First-principles data

compound	symmetry	system	method	remark	result
bare Si(100), with buckled dimers (p(2×2))	-	Si atom (bonded to 3 H and N) of intact adsorbed SiH3(NEt2), coverage 0.85 per nm²	HSE06 ΔSCF on r2SCAN+rVV10 geometries	not checked against measurements; at best metastable, as a reacted form is lower	core-level Si 2p3/2 binding-energy shift (relative to Si bonded to 3 H and N in gaseous SiH3(NEt2)) -0.29 eV
Ru(0001) with 1 ML of H in fcc sites	-	N atom (bonded to C and N, and to Ru of the surface) of intact adsorbed 1,2,4-triazole, adsorbate coverage of 0.99 per nm²	r2SCAN ΔSCF on r2SCAN+rVV10 geometries	not checked against measurements	core-level N 1s binding-energy shift (relative to N bonded to C and N in gaseous triazole, after adding the adsorbate-free surface's work function) -0.87 eV; initial-state part of the N 1s shift (relative to N bonded to C and N in gaseous triazole, after adding the adsorbate-free surface's work function) 1.85 eV; final-state (screening) part of the N 1s shift (relative to N bonded to C and N in gaseous triazole, after adding the adsorbate-free surface's work function) -2.72 eV
orthorhombic K₃Au₅Pb intermetallic	Imma	r²SCAN meta-GGA geometry, axes labelled b, c, a from longest to shortest	HSE06 + Boltzmann transport with a constant mean free path	the same calculation in r2SCAN missed its lab check; so anisotropic that a polycrystal's value can lie far from the mean	apparent charge-carrier density from the modulus of the mean Hall constant at 295 K 0.228 ×10²² cm⁻³; μ_Hall/ℓ (T = 295 K, MFP ℓ in nm) 6.15 cm2/V·s
an extra Mg atom in hydrogenated amorphous silicon nitride (SiN:H) with 20% H	-	charge 0, mean over cells' lowest sites	r²SCAN	this method missed its lab check; the glass is a bond-switching model; the guest binds to a flaw of the glass in some cells	shortest Mg–X distance (X = any atom) 1.97 Å
amorphous Si3N4 with 4.3 NH2 and 4.3 NH per nm²	-	etch step (*N)3Si(NH2) + HF(g) + H2O(g) → (*N)2SiF(NH2) + *NH + H2O(g) (HF breaking the Si-N back bond, with H2O as the proton's relay), at the Si that starts bonded to N at 1.73, N at 1.73, N at 1.79 and N at 1.79 Å, whose 1.79 Å bond breaks, 1.16 nm² cell	RPBE//r2SCAN+rVV10	r2SCAN+rVV10 missed its lab check on barriers; a higher saddle may lie on the way; a lower path may exist; its edge-sharing tetrahedra may be unusually reactive; one patch of a glass that a learned potential made; one site of one small amorphous model; the surface is metastable, as it has a lower form	ΔE‡ relative to the adsorbed reactants 1.38 eV; ETS (relative to separated reactants) 0.36 eV; activation energy of the reverse reaction starting from the adsorbed products 0.36 eV
In-terminated InAs(001) capped with HfO₂	-	model's 5 In atoms bonded to three O and two As in the InAs in a stack	PBEsol on HSE06 geometries	atoms' shifts narrowly missed their lab check; one small model of the interface	mean initial-state In 3d binding energy shift relative to the average in the InAs interior -0.31 eV; min. initial-state In 3d CLS (vs. InAs interior average) -0.43 eV; max. initial-state In 3d CLS (vs. InAs-interior average) -0.16 eV
the gas-phase dissociation ScF2⁻ → ScF⁻ + F	-	-	ωB97M-V//ωB97X-D3(BJ)	not checked against measurements	dissociation energy at 0 K 6.69 eV
the reaction cyclo[C(CH3)(SiI3)CHCHCHCH]* → (MeCp)* + SiI3* on Si-terminated PtSi(011) (axes b < a < c)	-	-	optB88-vdW//rev-vdW-DF2	not checked against measurements; a pose with a barely broken bond is lower	surface reaction energy ΔE, each adsorbate in its own cell -0.89 eV
iPrOH adsorbed on α-quartz SiO2(0001) with 9.7 geminal silanols per nm²	-	non-dissociative adsorption, θ = 0.70 nm⁻²	r2SCAN+rVV10	this method missed its lab check	adsorption energy (negative if bound) -0.75 eV
Al substituting for Sc at the coincidence interface of Al3Sc(111) with N-terminated TiN(111)	-	one antisite atom per 0.87 nm², matched at 1:4 surface cells, rotated by 0°, TiN strained by -3.4% and -3.4%	RPBE	the same calculation in r2SCAN missed its lab check; an idealized interface, with no sites tried inside the TiN; the conductor would break within itself first	ΔW_sep per antisite (Rice–Wang), antisite on the Al₃Sc fracture surface, negative if embrittling 0.36 eV
amorphous HfO₂ surface bearing 6.7 OH groups per nm²	-	reaction O-H* + MoCl5 → O-MoCl4* + HCl at a full inhibitor layer of butylphosphonic acid (bound by BuPO3H2 + OH* → PC4H10O3* + H2O; 3.3 per nm²), less one molecule per cell,, in-plane cell area 1.19 nm²	r2SCAN+rVV10	not checked against measurements; from a constrained structure, not a true saddle; one patch of a glass that a learned potential made	apparent activation energy relative to the separated reactants -0.87 eV; transition-state energy relative to the adsorbed state 0.57 eV; ΔE‡ shift of the TS level by the inhibitor (inhibited − uninhibited, best site on each) 1.07 eV
an O vacancy holding one H in amorphous InGaZnO4 of low density (5.24 g/cm³)	-	mean over sites	DD-PBE0	a learned potential made the glass; not checked against measurements	reaction energy per H for filling the vacancy from H₂ gas (negative = favorable), charge state 0 when empty and +1 when filled, Fermi level at the CBM 0.29 eV; reaction energy per H for filling the vacancy from H₂ gas (negative = favorable), charge state +2 when empty and +1 when filled, Fermi level at the CBM -1.29 eV
the gas-phase reaction Zr(SiMe3)Cl3 → ZrCl3 + SiMe3	-	-	a collision-limit estimate on PBE0-D3(BJ)	not checked against measurements	log10 of an upper bound on the high-pressure rate constant in s⁻¹ at 200 °C -6.1; log10 of an upper bound on the high-pressure rate constant in s⁻¹ at 300 °C -1.6; log10 of an upper bound on the high-pressure rate constant in s⁻¹ at 400 °C 1.5
gas-phase ligand exchange WH2Cp2 + AlCl3 → WH2CpCl + AlCpCl2	-	-	PW6B95-D3(BJ) on a saddle from the learned potential OrbMol-v2	not checked against measurements; DFT didn't confirm this saddle	saddle-point electronic energy relative to the reactant asymptote on the singlet PES (step 2 of 2) 95.0 kJ/mol
gas-phase reaction RuCp(SiH3)(CO)2 → Ru(SiH3)(CO)2 + Cp	-	-	a collision-limit estimate on CCSD(T)//PBE0-D3(BJ)	not checked against measurements	log10 of an upper bound on the high-pressure rate constant in s⁻¹ at 200 °C -31.7; log10 of an upper bound on the high-pressure rate constant in s⁻¹ at 300 °C -22.5; log10 of an upper bound on the high-pressure rate constant in s⁻¹ at 400 °C -16.0
reaction of the HF₂⁻ anion with Si(NH₂)₃–N(CH₃)₂ (model compound for SiCN) that cleaves the Si–N linkage in water	-	with 3 extra explicit water molecules and 1 M etchant, via an associative route	r2SCAN-D4/SMD//B3LYP-D4	this method missed its lab check; ωB97M-V's Si-N barriers are far below those from measured etch rates	Gibbs free energy barrier at 25 °C (largest rise from the reactants or any preceding minimum) 20.2 kJ/mol; decadic logarithm of the Eyring–Polanyi rate per bond in s⁻¹ at 25 °C with etchant at 1 mol dm⁻³ 9.3